First-principles data

crystal, symmetry, system, functional, remark, result
a-In-Zn-O (cation ratio In:Zn = 2:1), -, "O atom (bonded to 3 In and 1 Zn; 2.67 Å from the defect) at an O vacancy (charge +2; the missing O was bonded to 3 In and 1 Zn; nearest metals Zn at 1.9 Å, In at 2.1 Å, In at 2.4 Å, In at 2.9 Å and In at 3.3 Å)", LAK on r2SCAN geometries, such values missed their lab check; a learned potential made the glass; includes a lasting rearrangement of the glass, quadrupole coupling C_Q of ¹⁷O -1.85 MHz
diamond cubic Si, -, "Cl substitutional, charge +2, spin 1/2, about C2v symmetry, nucleus: Si with 4 Si at 2.35 to 2.37 Å, 3.54 Å from the atom with the most spin, mean of 4 alike", r2SCAN on HSE06 geometries, the isotropic part lacks core polarization, isotropic ²⁹Si hyperfine coupling a -15.4 MHz; axial ²⁹Si hyperfine coupling b (A∥ = a + 2b) -0.73 MHz
"atomic F adsorbed on a free monolayer of MoS2, with one top S in 16 missing", -, coverage 0.72 per nm², r2SCAN+rVV10, -, net Bader charge on the adsorbate -0.72 e; vacuum level shift on adsorption 0.03 eV; magnitude of the adsorbate's Hirshfeld spin moment 0.06 μB
adsorbate-free α-Al2O3(0001), -, "ordered monolayer of the alcohol C8H18O (R-OH → RO* + H*, R = octyl, H* on a surface anion), 3.41 molecules per nm², 2 per cell", r2SCAN+rVV10 on rev-vdW-DF2 geometries, "this kind of calculation missed its lab check; such changes were mostly too negative; protons moved, so the layer isn't quite the equation's product; a surface atom has sunk, which raises the work function, and another form may be as low", "change in work function on coating (the step in the vacuum level, with no band bending) -0.35 eV"
electron-induced heterolytic cleavage CF3CH=CHCF3 → CF3CHCHCF2⁺ + F⁻ in the gas phase, -, "parent molecule: (E)-1,1,1,4,4,4-hexafluoro-2-butene", r2SCAN-D4//ωB97X-D3(BJ), not checked against measurements, thermochemical threshold energy at 0 K 9.58 eV
GaAs (F-43m) with C on 3.12% of the Ga sites (6.9×10²⁰ cm⁻³), -, "periodic array of neutral dopants, at the undoped r2SCAN lattice, no spin-orbit coupling", LAK on r2SCAN geometries, not checked against measurements, calculated mean energy of the impurity band in the gap (above the valence band edge) 1.17 eV; calculated bottom of the impurity band in the gap (above the valence band edge) 0.56 eV; calculated top of the impurity band in the gap (above the valence band edge) 1.32 eV; filling of the impurity band in the gap 50 %; share on C of the impurity band in the gap 18 %; share on C's neighbors of the impurity band in the gap 32 %
NaPt3O4, "Pm-3n, No. 223", r2SCAN structure, LAK + Boltzmann transport with a constant mean free path, the same calculation in r2SCAN missed its lab check, apparent carrier density from the size of the mean Hall coefficient at 295 K 51.3 ×10²² cm⁻³; Hall mobility at 295 K per nm of mean free path 0.0536 cm²/(V s)
S at the coincidence interface of Rh(111) with N-terminated wurtzite AlN(000-1), -, "one solute atom per 0.75 nm², matched at 4:3 surface cells, rotated by 30°, AlN strained by -0.1% and -0.1%", DFT (PBEsol), "the same calculation in r2SCAN missed its lab check; an idealized interface, with no sites tried inside the AlN; includes a transfer of charge that parted faces wouldn't have", Rice-Wang change in the work of separation per solute atom (negative if embrittling) (solute on the AlN fracture surface) -1.94 eV
clean Cu(111), -, "reaction [C2H5S]* + HfCl4 → Cl* + [C2H5S]HfCl3 at a full inhibitor layer of ethanethiol (bound by EtSH → C2H5S* + ½ H2; 6.1 per nm²), 1.48 nm² cell, gas at 10 Pa", transition-state theory on rev-vdW-DF2//r2SCAN+rVV10, "not checked against measurements; a lower path may exist; from a constrained structure, not a true saddle; the separated products may be too high; the top may be a constrained point on the way into the layer; with estimated vibrations", "log10 of the net rate per site in s⁻¹, ignoring competing reactions (150 °C) -13.3; log10 of the net rate per site in s⁻¹, ignoring competing reactions (250 °C) -10.8; log10 of the net rate per site in s⁻¹, ignoring competing reactions (350 °C) -9.0"
reaction Ti(CH3C(CH3)O)* → Ti* + CH3C(CH3)O* on Al-terminated γ-TiAl(110), -, -, optB88-vdW//rev-vdW-DF2, this method puts whole depositions too far uphill, reaction energy (each species adsorbed separately) 0.67 eV
amorphous HfO2 with 6.7 OH/nm², -, "WCl5 adsorbed, 1.19 nm² cell", optB88-vdW//r2SCAN+rVV10, not checked against measurements; includes a rearrangement of the surface; one patch of a glass that a learned potential made, molecular adsorption energy (negative if bound) -2.83 eV
bare non-crystalline InGaZnO4, -, "surface Ga atom (bonded to 3 O, and to N of the adsorbate; 1.8 Å below the adsorbate-free surface's top heavy atom) beside intact adsorbed SiMe3(NHSiMe3), coverage 0.86 per nm²", HSE06 ΔSCF on r2SCAN+rVV10 geometries, "its lab check passed, but had no case like this; one small patch, and a learned potential made the glass; its calibration, in a metal, may not carry over; a bond of the surface opens", "core-level Ga 2p3/2 binding energy (from the vacuum level of the adsorbate-free surface, calibrated to one measured line) 1123.20 eV"
amorphous In-Ga oxide (In:Ga = 1:2), -, "O atom (bonded to 2 In and 1 Ga at 1.84 to 2.21 Å) (the higher in coupling of 2 such), defect-free, quenched sample 2", HSE06 on r2SCAN geometries, such values missed their lab check; a learned potential made the glass, quadrupole coupling C_Q of ¹⁷O 5.30 MHz
gas-phase ion-pair formation e⁻ + AuMe(C2H4) → AuMe⁻ + C2H4⁺ + e⁻, -, -, B2GP-PLYP-D3(BJ)//ωB97X-D3(BJ), not checked against measurements, thermochemical threshold energy at 0 K 10.95 eV
gas-phase ion-pair formation e⁻ + AlCpCl2 → AlCpCl⁺ + Cl⁻ + e⁻, -, -, ωB97M-V//ωB97X-D3(BJ), not checked against measurements, thermochemical threshold energy at 0 K 7.10 eV
HfSiO4 glass, -, "one H2 molecule, at one cell's bottleneck, in a ring of 2 Hf, 4 Si and 6 O atoms, centred 2.23 Å from the nearest atom of the undisturbed glass, closest contact H to O 2.12 Å", rev-vdW-DF2 on r2SCAN+rVV10 geometries, not checked against measurements; a learned potential made the glass, "barrier to permeation (highest point of the easiest path through the glass, relative to the free gas) 0.42 eV; barrier to diffusion (highest point of the easiest path through the glass, relative to the lowest site) 0.59 eV"
gas-phase dissociative ionization e⁻ + ZnMe2(PMe3) → ZnMe(PMe3)⁺ + CH3 + 2 e⁻, -, -, PBE0-D3(BJ)//ωB97X-D3(BJ), not checked against measurements, thermochemical threshold energy at 0 K 7.39 eV
clean RuAl(110) surface after uptake of 16.0 F atoms/nm², -, "reaction 1/2 F2(g) → F(surface), 1.00 nm² cell", RPBE//r2SCAN+rVV10, "r2SCAN+rVV10 missed its lab check; a rebuilt layer, which a real surface needn't reach; r2SCAN+rVV10's magnetism here may be an artefact", mean reaction energy (from zero up to this coverage) -3.73 eV; mean reaction energy (from 12.0 per nm² up to this coverage) -3.64 eV
GaN, F-43m, "antiphase boundary on (110), after sliding sideways from the ideal structure", HSE06 on r2SCAN geometries, not checked against measurements, fault energy 3713 mJ/m²
an isolated pair of neutral N and P atoms, -, "lowest electronic state found, head-on collision, by centre-of-mass energy", scalar-relativistic Hartree-Fock, not checked against measurements, distance of closest approach (at 1 eV) 1.235 Å; distance of closest approach (at 3 eV) 1.190 Å; distance of closest approach (at 10 eV) 1.086 Å; distance of closest approach (at 30 eV) 0.944 Å; distance of closest approach (at 100 eV) 0.729 Å; distance of closest approach (at 300 eV) 0.4954 Å
gas-phase reaction SnH3(SiMe3) → SnH2 + SiHMe3, -, -, r2SCAN-D4//PBE0-D3(BJ), not checked against measurements, activation enthalpy at 298 K (one step) 112.6 kJ/mol
Si36N22C28H54 model of a-SiCN:H at 39 at% H, -, "reaction Si-N + H2S → Si-SH + H-N of one molecule with one Si-N bond, at one 1.73 Å bond picked as typical, with the attacked Si bonded to 2 N and 2 C, and the leaving N to 1 H and 2 Si at angles of 121° and 123° to the bond", r2SCAN+rVV10, the glass is a bond-switching model, zero-point correction to the energy of the molecule beside the bond before it reacts (relative to the free gas and the empty glass) 0.09 eV
isolated neutral He–Hg atom pair, -, "lowest electronic state found, positive if the Hg end is positive", scalar-relativistic r2SCAN, -, dipole moment (0.35 Å apart) -0.25 D; dipole moment (0.4 Å apart) -0.22 D; dipole moment (0.45 Å apart) -1.32 D; dipole moment (0.5 Å apart) -1.29 D; dipole moment (0.6 Å apart) -1.46 D; dipole moment (0.7 Å apart) -1.97 D
AlP, "F-43m, No. 216", "sessile Lomer edge dislocation, Burgers vector 1/2⟨110⟩, line along ⟨110⟩, glide plane (001), core structure: 5/7 ring, dipole array with cores 19 Å apart", HSE06 on r2SCAN geometries, this method missed its lab check; the crystal between the cell's cores is strongly sheared, "highest filled level above the bulk valence band (over both cores, with a bulk gap of 2.28 eV) 0.94 eV; lowest empty level above the bulk valence band (over both cores, with a bulk gap of 2.28 eV) 2.06 eV"
gas-phase dissociation InH3(PMe3) → InH3 + PMe3, -, -, ωB97M-V//ωB97X-D3(BJ), not checked against measurements, bond dissociation energy at 0 K 0.83 eV
4H-SiC with SiO2 films on its polar faces, -, Si atom (bonded to 4 C at 1.81 to 1.94 Å; bonded to the added C; 3.3 Å into the 4H-SiC from the interface at the Si face (0001) of 4H-SiC) at interstitial C (charge 0; spin moment 2 μB; 4.2 Å into the 4H-SiC from the interface at the Si face (0001) of 4H-SiC) in a stack, HSE06 ΔSCF, atoms' shifts narrowly missed their lab check; one small model of the interface; the mean of any spin-split line; the frozen core made Si's shifts 12% too large in test molecules, core-level Si 2p binding-energy shift (relative to the same atom without the defect) -0.25 eV
silicon (space group Fd-3m) with a substitutional arsenic concentration of 1.5×10²¹ atoms/cm³ (3.12 at.%), -, "periodic array of neutral dopants, at the undoped r2SCAN lattice, no spin-orbit coupling", TASK on r2SCAN geometries, the same calculation in HSE06 missed its lab check, optical effective mass (undoped host with as many electrons in rigid bands) 0.360 m_e; unscreened plasma energy (undoped host with as many electrons in rigid bands) 2.44 eV
V_O near the a-HfO2/a-InGaZnO4 interface, -, "4.1 Å into the amorphous InGaZnO4 from interface 2, at a site bonded to 1 Ga + 3 In", TASK, one site in one model; a metastable level in HSE06; the glass itself may hold the carrier; the same calculation in HSE06 missed its lab check, transition level above valence band of amorphous InGaZnO4 (+1/0) 1.78 eV
amorphous SiO2 with 4.1 OH/nm², -, "band of the Si-O stretch of O bonded to Hf and Si (mixed with the Si-O stretch of OH bonded to Si; motion of the slab's own bonds; one mode per cell) at the reacting site before the step O-H* + O-Hf(C5H5)(NMe2)2* → (O)2Hf(C5H5)(NMe2)* + HNMe2 (earlier: HfCp(NMe2)3 binds at O-H and loses NMe2 as HNMe2), 1.5 nm² cell", DFT (PBEsol), "such values missed their lab check in r2SCAN+rVV10; one small patch, and a learned potential made the glass", harmonic wavenumber 957 cm-1
the gas-phase dissociative electron attachment e⁻ + WO2Cl2 → WOCl2⁻ + O, -, -, CCSD(T)//ωB97X-D3(BJ), not checked against measurements; some of this molecule's thresholds have a large triples correction, thermochemical threshold energy at 0 K 5.05 eV
5-layer stack of WSe2 in AbA BcB CbC BcB CaC stacking, -, "sites lettered from the bottom, anions in capitals", optB86b-vdW, not checked against measurements, mean electrostatic potential at layer 2's atoms minus layer 1's (from the bottom) -40.3 mV; mean electrostatic potential at layer 3's atoms minus layer 2's (from the bottom) -1.0 mV; mean electrostatic potential at layer 4's atoms minus layer 3's (from the bottom) -0.7 mV; mean electrostatic potential at layer 5's atoms minus layer 4's (from the bottom) -57.6 mV
gas-phase dissociative electron attachment e⁻ + Mg(OH)(OMe) → Mg(OMe) + OH⁻, -, -, PBE0-D3(BJ)//ωB97X-D3(BJ), not checked against measurements, thermochemical threshold energy at 0 K 2.80 eV